Computed values

Task: estimate the r2SCAN+rVV10 result for Mg3NTe2 (P-3m1).
Answer: magnetic moment 0.00 μ_B/atom